compound	theory	remark	harmonic free energy of adsorption at 10 Pa (200 °C) [eV]	harmonic free energy of adsorption at 10 Pa (300 °C) [eV]	harmonic free energy of adsorption at 10 Pa (400 °C) [eV]
BHF2/Mo(110) adsorption system	RPBE//rev-vdW-DF2	the same calculation in rev-vdW-DF2 missed its lab check on binding energies	0.70	0.95	1.21